{"compound": "γ-TeO2", "space_group": "P212121", "system": "As substituting for O (next to 1 Te), 1 in 16", "method": "PBEsol+SOC", "net spin moment of the cell [μB]": 0.998, "largest spin moment on one atom [μB]": 0.370, "largest orbital moment on one atom, in size [μB]": 0.016}